First-principles data

- zinc-blende GaAs [F-43m], As on Ga's site next to Cu on Ga's site, charge 0, atom: As with 4 As at 2.49 to 2.50 Å, part of the defect: HSE06 ΔSCF on r2SCAN geometries (remark: such values missed their lab check; one k-point can split like atoms by about 0.3 eV) ΔBE(As 3d) vs. defect-free bulk 1.84 eV